When Mg2HgZn2Se5 [R3m] is calculated with HSE, the calculated smallest direct gap is 1.550 eV.